We ran r2SCAN+SOC on AuK2BrCl3 (space group Amm2, no. 38) (remark: doubtful: a missing or small moment may come from starting with too little spin, or none) and found that its N(E) within ~0.4 eV of EF is 0.333 states/eV per atom.

We ran DFT (PBEsol) on ScYGe2 (space group Pm, no. 6) and found that its N(E) within ~0.4 eV of EF is 0.526 states/eV per atom, its frequency of the highest optical mode at Γ in the computed cell is 241.6 cm-1 and its ΔH_mix relative to ScGe (Cmcm) and YGe (Cmcm) is 28.27 meV per atom.

We ran r2SCAN+D4 on GaCaBa2O (space group P4/mmm, no. 123) and found that its N(E) within ~0.4 eV of EF is 0.466 states/eV per atom.

We ran HSE06 hybrid DFT on BaAlAs2O8 (space group P-3m1) and found that its N(E) within ~0.4 eV of EF is 0.479 states/eV per atom, its C11 is 151.7 GPa, its C12 is 103.5 GPa, its C13 is 33.87 GPa, its C33 is 75.01 GPa and its C44 is -111.2 GPa.

We ran WC on BaPtSbGe2 (space group Fmm2) and found that its N(E) within ~0.4 eV of EF is 0.282 states/eV per atom.

We ran DFT-LDA on TiNiSi-type PtTiGe and found that its N(E) within ~0.4 eV of EF is 0.446 states/eV per atom.

We ran HSE03 on NbWS2Se2 (space group Amm2, no. 38) and found that its N(E) within ~0.4 eV of EF is 0.405 states/eV per atom.

We ran LDA (VWN) on Mg6Ni3RhCo2 (space group Immm, no. 71) and found that its N(E) within ~0.4 eV of EF is 0.935 states/eV per atom.

When SnCdGe2As4 (space group I-4, no. 82) is calculated with DFT-LDA, the N(E) within ~0.4 eV of EF is 0.429 states/eV per atom and the frequency of the highest optical mode at Γ in the computed cell is 242.2 cm-1.

We ran HSE06 hybrid DFT on MgInZr8Cu2 (space group I4/mmm) and found that its N(E) within ~0.4 eV of EF is 0.612 states/eV per atom.

When Mo9W2Nb (space group Immm, no. 71) (under biaxial strain of +1.5% in the (010) plane) is calculated with AM05, the N(E) within ~0.4 eV of EF is 0.589 states/eV per atom.

When La3As2 (space group C2/m, no. 12) is calculated with r2SCAN+D3(BJ)-ATM, the N(E) within ~0.4 eV of EF is 0.773 states/eV per atom.